DFT results

Formula; Space group; Method; Bulk modulus [GPa]
B2 PtTi; Pm-3m; EAM (force field); 170